We ran rev-vdW-DF2 on the band of the bend of SiH bonded to Ge and two Si (2 modes per cell) at the reacting site after the step SiH2* → SiH* + H* (bridging neighbouring atoms of two dimers in one row (Ge and Ge)) on otherwise clean Si(001)-2×1 (2.4 nm² cell) (remark: not checked against measurements; the product may have lower forms) and found that its out-of-plane IR intensity per cell is 0.0 km/mol.
When the band of the symmetric N-H stretch of weakly hydrogen-bonded NH2 bonded to Si (one mode per cell) at the reacting site before the step N-H* + SiMe3(NMe2) → N-SiMe3* + HNMe2 on a-Si₃N₄ with 4.3 NH₂ sites/nm² and 4.3 NH sites/nm² (lateral cell size 1.2 nm²) is calculated with r2SCAN+rVV10 (remark: not checked against measurements; one small patch, and a learned potential made the glass), the out-of-plane IR intensity per cell is 3.2 km/mol.
We ran r2SCAN+rVV10 on the band of the symmetric Si-Cl stretch of Cl bonded to Si (mixed with the skeletal bend at Si bonded to two Cl, O and Si; Si-Si stretch of Si bonded to three Cl and Si; the lower in wavenumber of 2 such; one mode per cell) at the reacting site after the step O-H* + Si2Cl6 → O-Si(SiCl3)Cl2* + HCl (SiCl3 = trichlorosilyl) on amorphous SiO₂ surface with 4.1 OH groups per nm² (lateral cell size 1.5 nm²) (remark: not checked against measurements; one small patch, and a learned potential made the glass; the product may have lower forms; less sure, as it couples to atoms that were held) and found that its out-of-plane IR intensity per cell is 4.0 km/mol.
When the band of the C-O stretch of O bonded to C and two Mo (the 3rd highest in wavenumber of 3 such; one mode per cell) at the reacting site after the step Ru(dmbd)(CO)3 → Ru(dmbd)(CO)2* + CO* (dmbd = 2,3-dimethylbutadiene) on Mo(110) with no preadsorbed species (lateral cell size 1.1 nm²) is calculated with rev-vdW-DF2 (remark: not checked against measurements; the product may have lower forms), the out-of-plane IR intensity per cell is 2.9 km/mol.
We ran r2SCAN+rVV10 on the band of the C-H stretch of CH2 bonded to two C (the lower in wavenumber of 2 such; one mode per cell) at the reacting site after the step Ru(chd)(CO)3 → Ru(chd)(CO)2* + CO (chd = 1,3-cyclohexadiene) on hydroxylated α-Al2O3(0001), with 15.3 bridging OH per nm² (1.4 nm² cell) (remark: not checked against measurements; the product may have lower forms) and found that its out-of-plane IR intensity per cell is 3.2 km/mol.
We ran rev-vdW-DF2 on the band of the skeletal bend at C bonded to two C, N and two W (mixed with the skeletal bend at W bonded to N and 10 W; the 2nd highest in wavenumber of 3 such; one mode per cell) at the reacting site after the step aniline → NHPh* + H* (aniline dissociates at a bond to H) on W(110) with no preadsorbed species (lateral cell size 1.1 nm²) (remark: not checked against measurements; the product may have lower forms) and found that its out-of-plane IR intensity per cell is 0.0 km/mol.
We ran GGA-PBEsol on the band of the O-H stretch of hydrogen-bonded OH bonded to two Hf (the lower in wavenumber of 2 such; one mode per cell) at the reacting site after the step O-H* + Si(nPr)Cl3 → O-Si(nPr)Cl2* + HCl on hydroxyl-terminated monoclinic HfO₂(1̄11) with 2.3 terminal and 2.3 bridged OH per nm² (lateral cell size 1.3 nm²) (remark: not checked against measurements; the product may have lower forms) and found that its out-of-plane IR intensity per cell is 21 km/mol.
We ran rev-vdW-DF2 on the band of the Si-Al stretch of Al bonded to two Al, C, N and Si (one mode per cell) at the reacting site after the step SiMe3* → SiMe2* + Me* (earlier: SiMe3(NMe2) dissociates at its bond to NMe2) on Al(111) with no preadsorbed species (lateral cell size 1.1 nm²) (remark: not checked against measurements; the product may have lower forms) and found that its out-of-plane IR intensity per cell is 0.1 km/mol.
When the band of the Ga-O stretch of O bonded to Ga and Si (mixed with the Si-O stretch of O bonded to Ga and Si; one mode per cell) at the reacting site after the step O-H* + SiMe3(NMe2) → O-SiMe3* + HNMe2 on GaAs(110) slab with a single H adsorbed on every top-layer As and a single OH on every top-layer Ga (lateral cell size 1.4 nm²) is calculated with GGA-PBEsol (remark: not checked against measurements; the product may have lower forms), the out-of-plane IR intensity per cell is 0.5 km/mol.
We ran r2SCAN+rVV10 on the band of the Mo-O stretch of O bonded to Cu and Mo (one mode per cell) at the reacting site after the step MoO2Cl2 → MoO2Cl* + Cl* on Cu(110) with no preadsorbed species (lateral cell size 1.1 nm²) (remark: not checked against measurements; the product may have lower forms) and found that its out-of-plane IR intensity per cell is 12 km/mol.
We ran GGA-PBEsol on the band of the Hf-N stretch of N bonded to two C and Hf (mixed with the rock of CH3 bonded to N; symmetric N-C stretch of CH3 bonded to N; 2 modes per cell) at the reacting site after the step O-H* + Hf(NMe2)4 → O-Hf(NMe2)3* + HNMe2 on Ge(100)-(2×1):H,OH (one of each per dimer, OH at the same end of every dimer in a row) (lateral cell size 1.3 nm²) (remark: not checked against measurements; another conformer than in r2SCAN+rVV10; the product may have lower forms) and found that its out-of-plane IR intensity per cell is 9.8 km/mol.
We ran r2SCAN+rVV10 on the band of the symmetric Mo-O stretch of O bonded to Mo (one mode per cell) at the reacting site after the step O-H* + MoO2Cl2 → O-MoO2Cl* + HCl on TiN(111) with one monolayer of O continuing the lattice at the next N sites, every third O carrying H (lateral cell size 0.9 nm²) (remark: not checked against measurements; an idealized termination; the product may have lower forms) and found that its out-of-plane IR intensity per cell is 56 km/mol.
We ran r2SCAN+rVV10 on the band of the rock of CH3 bonded to C (mixed with the twist of CH2 bonded to C and Zn; the lower in wavenumber of 2 such; 2 modes per cell) at the reacting site after the step O-H* + ZnEt2 → O-ZnEt* + C2H6 on amorphous InGaZnO4 with 6.9 OH per nm² (1.2 nm² cell) (remark: not checked against measurements; one small patch, and a learned potential made the glass; noisy force constants; the product may have lower forms) and found that its out-of-plane IR intensity per cell is 0.8 km/mol.
When the band of the skeletal bend at Ru bonded to C and 9 Ru (mixed with the skeletal bend at CH bonded to two C, Pt and Ru; skeletal bend at C bonded to three C and Pt; one mode per cell) at the reacting site after the step Pt(MeCp)Me3 → C9H15Pt* + H* (Pt(MeCp)Me3 dissociates at a C-H bond of the ring's methyl) on bare Ru(0001) (1.0 nm² cell) is calculated with rev-vdW-DF2 (remark: not checked against measurements; the product may have lower forms), the out-of-plane IR intensity per cell is 2.2 km/mol.
When the band of the wag of CH2 bonded to two C (2 modes per cell) at the reacting site after the step Ru(EtCp)2 → C14H17Ru* + H* (Ru(EtCp)2 dissociates at a C-H bond of an ethyl's CH3) on Ir(111), with a quarter layer of O in fcc hollows (2×2) (lateral cell size 1.0 nm²) is calculated with r2SCAN+rVV10 (remark: not checked against measurements; the product may have lower forms), the out-of-plane IR intensity per cell is 0.3 km/mol.